First-principles data

formula  space group  method  result
MgZr₃Ti₂  P4/mmm, No. 123  DFT-PBEsol  lowest optical phonon frequency at Γ (imaginary shown as negative) 66.59 1/cm; phonon-limited basal-plane resistivity at 300 K 50.75 μΩ-cm; phonon-limited electrical resistivity ρ_c at 300 K 117.3 μΩ-cm; electron-phonon interaction constant lambda 0.886; 300 K electron mean free path 2.247 nm
Cu2AgAl3O6  C2/m  PET-OMAD-S (machine-learned potential)  aggregate shear-wave velocity V_S 3.567 km s⁻¹; Debye temperature from elastic constants 547.2 K